With DFT-r2SCAN, we obtain for Fe2CaGe2 (space group C2/m, No. 12) (remark: metallic, and in good metals electrons carry most of the heat) a bulk/shear modulus ratio of 1.49, a longitudinal acoustic velocity of 5.19 km/s, a v_t of 3.09 km/s, a mean sound speed of 3.42 km/s, a Debye temp. of 395 K and a κ_min of 0.95 W m-1 K-1.

With DFT-r2SCAN, we obtain for UB2C (space group Pmma) (remark: metallic, and in good metals electrons carry most of the heat) a bulk/shear modulus ratio of 1.19, a longitudinal acoustic velocity of 6.16 km/s, a v_t of 3.88 km/s, a mean sound speed of 4.27 km/s, a Debye temp. of 570 K and a κ_min of 1.6 W m-1 K-1.

With DFT-r2SCAN, we obtain for ZnIr9Ti2 (space group P4/mmm, No. 123) (remark: metallic, and in good metals electrons carry most of the heat) a bulk/shear modulus ratio of 2.18, a longitudinal acoustic velocity of 5.19 km/s, a v_t of 2.77 km/s, a mean sound speed of 3.10 km/s, a Debye temp. of 380 K and a κ_min of 1.0 W m-1 K-1.

Calculations on CeAcSbO2 (space group I4mm) with DFT-r2SCAN (remark: metallic, and in good metals electrons carry most of the heat) yield a bulk/shear modulus ratio of 1.90, a longitudinal acoustic velocity of 3.57 km/s, a v_t of 1.99 km/s, a mean sound speed of 2.21 km/s, a Debye temp. of 232 K and a κ_min of 0.52 W m-1 K-1.

Calculations on C13H9AgN4O3 (space group Cc) with r²SCAN+rVV10 yield a bulk/shear modulus ratio of 2.36, a longitudinal acoustic velocity of 3.63 km/s, a v_t of 1.89 km/s, a mean sound speed of 2.11 km/s, a Debye temp. of 295 K and a κ_min of 0.90 W m-1 K-1.

With DFT-r2SCAN, we obtain for Au4Pd2Ba3 (space group C2/m, No. 12) (remark: metallic, and in good metals electrons carry most of the heat) a bulk/shear modulus ratio of 2.95, a longitudinal acoustic velocity of 2.88 km/s, a v_t of 1.39 km/s, a mean sound speed of 1.57 km/s, a Debye temp. of 154 K and a κ_min of 0.34 W m-1 K-1.

With DFT-r2SCAN, we obtain for Sn4InAg3Ca2 (space group P-4m2, No. 115) (remark: metallic, and in good metals electrons carry most of the heat) a bulk/shear modulus ratio of 2.63, a longitudinal acoustic velocity of 3.66 km/s, a v_t of 1.84 km/s, a mean sound speed of 2.06 km/s, a Debye temp. of 210 K and a κ_min of 0.48 W m-1 K-1.

With DFT-r2SCAN, we obtain for CaNb4O6 (space group P4/mmm) (remark: metallic, and in good metals electrons carry most of the heat) a bulk/shear modulus ratio of 2.04, a longitudinal acoustic velocity of 7.42 km/s, a v_t of 4.04 km/s, a mean sound speed of 4.50 km/s, a Debye temp. of 576 K and a κ_min of 1.6 W m-1 K-1.

With DFT-r2SCAN, we obtain for CrTiO8S (space group P1, No. 1) a bulk/shear modulus ratio of 1.81, a longitudinal acoustic velocity of 4.71 km/s, a v_t of 2.66 km/s, a mean sound speed of 2.96 km/s, a Debye temp. of 359 K and a κ_min of 0.93 W m-1 K-1.

With DFT-r2SCAN, we obtain for Ag3Pt2Mg4 (space group C2/m, No. 12) (remark: metallic, and in good metals electrons carry most of the heat) a bulk/shear modulus ratio of 4.37, a longitudinal acoustic velocity of 3.73 km/s, a v_t of 1.56 km/s, a mean sound speed of 1.77 km/s, a Debye temp. of 206 K and a κ_min of 0.58 W m-1 K-1.

With r²SCAN+rVV10, we obtain for alpha-BeI2 (space group Ibam, No. 72) a bulk/shear modulus ratio of 1.60, a longitudinal acoustic velocity of 2.10 km/s, a v_t of 1.22 km/s, a mean sound speed of 1.36 km/s, a Debye temp. of 125 K and a κ_min of 0.24 W m-1 K-1.

Calculations on Fe3TiO6 (space group P1) with r²SCAN+U yield a bulk/shear modulus ratio of 2.58, a longitudinal acoustic velocity of 7.81 km/s, a v_t of 3.95 km/s, a mean sound speed of 4.43 km/s, a Debye temp. of 605 K and a κ_min of 1.8 W m-1 K-1.